G0W0@ωB97X-D3(BJ)//ωB97X-D3(BJ) predicts that gaseous IrOCl3 (name: trichlorooxoiridium) (remark: not checked against measurements) has an electron binding energy of occupied level 7, numbered downward from the highest with degenerate levels taken together of 16.3 eV, an electron binding energy of occupied level 8, numbered downward from the highest with degenerate levels taken together of 16.6 eV, an electron binding energy of occupied level 9, numbered downward from the highest with degenerate levels taken together of 25.6 eV and an electron binding energy of occupied level 10, numbered downward from the highest with degenerate levels taken together of 30.7 eV. G0W0@ωB97X-D3(BJ)//ωB97X-D3(BJ) predicts that gaseous Si(iBu)F2 (name: difluoro(isobutyl)silicon) (remark: not checked against measurements) has an electron binding energy of occupied level 7, numbered downward from the highest with degenerate levels taken together of 14.0 eV, an electron binding energy of occupied level 8, numbered downward from the highest with degenerate levels taken together of 15.2 eV, an electron binding energy of occupied level 9, numbered downward from the highest with degenerate levels taken together of 15.4 eV, an electron binding energy of occupied level 10, numbered downward from the highest with degenerate levels taken together of 15.5 eV, an electron binding energy of occupied level 11, numbered downward from the highest with degenerate levels taken together of 15.5 eV and an electron binding energy of occupied level 12, numbered downward from the highest with degenerate levels taken together of 15.8 eV. G0W0@ωB97X-D3(BJ)//ωB97X-D3(BJ) gives gaseous SnMeF2 (name: difluoro(methyl)tin) (remark: not checked against measurements) an electron binding energy of occupied level 7, numbered downward from the highest with degenerate levels taken together of 14.8 eV, an electron binding energy of occupied level 8, numbered downward from the highest with degenerate levels taken together of 15.4 eV, an electron binding energy of occupied level 9, numbered downward from the highest with degenerate levels taken together of 15.5 eV, an electron binding energy of occupied level 10, numbered downward from the highest with degenerate levels taken together of 16.8 eV, an electron binding energy of occupied level 11, numbered downward from the highest with degenerate levels taken together of 17.2 eV and an electron binding energy of occupied level 12, numbered downward from the highest with degenerate levels taken together of 23.4 eV. G0W0@ωB97X-D3(BJ)//ωB97X-D3(BJ) predicts that gaseous W(O)Me2 (name: dimethyloxotungsten) (remark: not checked against measurements; a ground state's spin is unsure) has an electron binding energy of occupied level 7, numbered downward from the highest with degenerate levels taken together of 12.8 eV, an electron binding energy of occupied level 8, numbered downward from the highest with degenerate levels taken together of 12.9 eV, an electron binding energy of occupied level 9, numbered downward from the highest with degenerate levels taken together of 14.2 eV, an electron binding energy of occupied level 10, numbered downward from the highest with degenerate levels taken together of 14.2 eV, an electron binding energy of occupied level 11, numbered downward from the highest with degenerate levels taken together of 14.4 eV and an electron binding energy of occupied level 12, numbered downward from the highest with degenerate levels taken together of 22.1 eV. G0W0@ωB97X-D3(BJ)//ωB97X-D3(BJ) predicts that gaseous Co(tmeda) (name: (tetramethylethylenediamine)cobalt) (remark: not checked against measurements; a ground state's spin is unsure) has an electron binding energy of occupied level 7, numbered downward from the highest with degenerate levels taken together of 7.2 eV, an electron binding energy of occupied level 8, numbered downward from the highest with degenerate levels taken together of 8.0 eV, an electron binding energy of occupied level 9, numbered downward from the highest with degenerate levels taken together of 9.6 eV, an electron binding energy of occupied level 10, numbered downward from the highest with degenerate levels taken together of 10.1 eV, an electron binding energy of occupied level 11, numbered downward from the highest with degenerate levels taken together of 10.2 eV and an electron binding energy of occupied level 12, numbered downward from the highest with degenerate levels taken together of 10.5 eV. G0W0@ωB97X-D3(BJ)//ωB97X-D3(BJ) predicts that gaseous ReO3(OH) (name: hydroxotrioxorhenium) (remark: not checked against measurements) has an electron binding energy of occupied level 7, numbered downward from the highest with degenerate levels taken together of 16.0 eV, an electron binding energy of occupied level 8, numbered downward from the highest with degenerate levels taken together of 19.3 eV, an electron binding energy of occupied level 9, numbered downward from the highest with degenerate levels taken together of 29.7 eV and an electron binding energy of occupied level 10, numbered downward from the highest with degenerate levels taken together of 32.6 eV. G0W0@ωB97X-D3(BJ)//ωB97X-D3(BJ) gives gaseous MeNO2 (name: nitromethane) an electron binding energy of occupied level 7, numbered downward from the highest with degenerate levels taken together of 18.6 eV. G0W0@ωB97X-D3(BJ)//ωB97X-D3(BJ) gives gaseous tBu-amd (name: the neutral radical of the N,N'-di-tert-butylacetamidinato ligand) (remark: not checked against measurements) an electron binding energy of occupied level 7, numbered downward from the highest with degenerate levels taken together of 12.0 eV, an electron binding energy of occupied level 8, numbered downward from the highest with degenerate levels taken together of 12.3 eV, an electron binding energy of occupied level 9, numbered downward from the highest with degenerate levels taken together of 12.8 eV, an electron binding energy of occupied level 10, numbered downward from the highest with degenerate levels taken together of 12.9 eV, an electron binding energy of occupied level 11, numbered downward from the highest with degenerate levels taken together of 13.2 eV and an electron binding energy of occupied level 12, numbered downward from the highest with degenerate levels taken together of 13.3 eV.